First-principles data

compound; space group; theory; formation energy relative to the convex hull [meV atom⁻¹]
Cr₄InGaC₂; P6̄m2, no. 187; r²SCAN; 9
MgHfPt₂; Fm3̄m, no. 225; r²SCAN; 14